Calculated properties

H on Te's site in free-standing monolayer 2H-MoTe2 was studied in rev-vdW-DF2, where its charge state with the lowest formation energy at midgap E_F equals 0.00 e.

an adatom of Li on free-standing monolayer InSe was studied in r²SCAN+rVV10, where its charge state with the lowest formation energy at midgap E_F equals 1 e.

the Ti adatom defect in free-standing monolayer WS2 (2H phase) was studied in dielectric-dependent range-separated hybrid r²SCAN (remark: a charge is only barely stable), where its charge state with the lowest formation energy at midgap E_F equals 1 e, its upper limit of the stable charge-state range equals 2 e and its stable charge state, min. equals -1 e.

Within rev-vdW-DF2, interstitial cobalt within the layer of free-standing single-layer 1T-PtSe2 is found to have a charge state with the lowest formation energy at midgap E_F of 0.00 e.